Calculated properties

* Pd11In5 intermetallic in P2/m, #10: optB88-vdW electronic DOS in a window of about ±0.4 eV centered on the Fermi energy 0.403 states/eV per atom
* full-Heusler ScNi2In, point defect Nb_Sc, Nb doping level: 25%: TM electronic DOS in a window of about ±0.4 eV centered on the Fermi energy 0.695 states/eV per atom